First-principles data

Compound	Space group	Method	Result
Ba2YInS5	Cmc21	r2SCAN+rVV10 shifted to the HSE06 gap	RI at 589 nm (along a) 2.45; refractive index nb at 589 nm 2.41; refractive index along the c axis at 589 nm 2.44
SrLaAgS3	P2_1/m	r2SCAN+rVV10	zz component of the La electric-field-gradient tensor in its principal axis system 6.63 ×10²¹ V/m²; EFG asymmetry parameter η at the La site 0.80; magnitude of the La quadrupole coupling constant 33.0 MHz; highest NQR transition frequency for La 6.59 MHz
BaNiZrS3	Cmcm	r²SCAN	absorption cross section per unit volume of a small sphere in water from 400 to 700 nm 15 μm²/μm³; absorption cross section per unit volume of a small sphere in water from 700 to 1350 nm 2.8 μm²/μm³
Ba2CaZn3F12	R-3m	r²SCAN	electron effective mass 0.52 m0
YZr2Co9	R-3m	r²SCAN	magnetization M 0.96 μB per atom
Sc3WB7	Cmcm	r²SCAN	11 component of the elastic stiffness tensor in Voigt notation 426 GPa; 12 component of the elastic stiffness tensor in Voigt notation 93.7 GPa; 13 component of the elastic stiffness tensor in Voigt notation 92.4 GPa; 22 component of the elastic stiffness tensor in Voigt notation 364 GPa; 23 component of the elastic stiffness tensor in Voigt notation 107 GPa; 33 component of the elastic stiffness tensor in Voigt notation 466 GPa
Rb2PbPuO6	R-3m	r²SCAN	E_f -1.99 eV per atom
Ir2Ga5	C2/c	r²SCAN	bulk modulus B0 123 GPa
YScNi2Sb2	Pm	r²SCAN	44 component of the elastic stiffness tensor in Voigt notation 60.2 GPa; 55 component of the elastic stiffness tensor in Voigt notation 58.5 GPa; 66 component of the elastic stiffness tensor in Voigt notation 78.8 GPa; 15 component of the elastic stiffness tensor in Voigt notation -1.4 GPa; 25 component of the elastic stiffness tensor in Voigt notation 0.5 GPa; 35 component of the elastic stiffness tensor in Voigt notation -0.4 GPa
Sc2NbRu3	Cmmm	r²SCAN	G-modulus 91.8 GPa; elastic modulus (E) 236 GPa; Poisson ratio (ν) 0.29; mass density 8.35 g/cm3; bulk modulus B 183 GPa; AU 0.33
K2CoAgH6	P-3m1	r²SCAN	volume per atom 13.8 Å³ per atom
TaSe2 (tantalum(IV) selenide)	R-3m	r2SCAN+rVV10	zz component of the Ta electric-field-gradient tensor in its principal axis system -17.6 ×10²¹ V/m²; EFG asymmetry parameter η at the Ta site 0.00; magnitude of the Ta quadrupole coupling constant 1352 MHz; highest NQR transition frequency for Ta 290 MHz; zz component of the Se electric-field-gradient tensor in its principal axis system -1.96 ×10²¹ V/m²; EFG asymmetry parameter η at the Se site 0.00